First-principles data

We ran MACE-MPA-0 (machine-learned potential) on the (010) surface of Nb2O5 (Pmmn) (6.4 Å film) and found that its surface formation energy is 0.7 J m⁻².

We ran LDA on Bi substituting for Sb in sodium antimonide (Cmcm, No. 63) (biaxial ε<sub>∥</sub> = -1.2% on (11-20), doping level 1/8) and found that its calculated maximum bandgap in the neighbourhood of the Fermi energy is 0.324 eV and its calculated HOMO-LUMO gap is 0.324 eV. In the lab, undoped Na3Sb (α, P63/mmc) shows a band gap of 1.1 eV.

We ran r2SCAN on the (10-10) surface of barium strontium platinum antimonide (Ba<sub>2</sub>SrPt<sub>3</sub>Sb<sub>3</sub>) (R32, No. 155) (film thickness 9.1 Å) and found that its N(E) within ~0.2 eV of E<sub>F</sub> is 0.502 states/eV per atom.

We ran PBEsol on the chromium monoboride (001) surface (Cmcm, No. 63) (film thickness 5.8 Å) and found that its surface formation energy is 4.3 J m⁻².

We ran PBEsol on SnGe5C6 (P31m) and found that its calculated band gap is 2.2 eV.

We ran r2SCAN on the Al<sub>4</sub>P<sub>3</sub>As (010) surface (Cm, No. 8) (film thickness 9.8 Å) and found that its calculated band gap is 1.3 eV.

When N substituting for O (site 3 of 3) in tantala (Cmmm, No. 65) (1 of 20 replaced) is calculated with PBE, the ΔE<sub>sub</sub> is 4.6 eV.

When the (101) surface of LaMn2Ge2 (I4/mmm) (3.8 Å film) is calculated with PBEsol, the net spin moment is 1.3 μB per atom.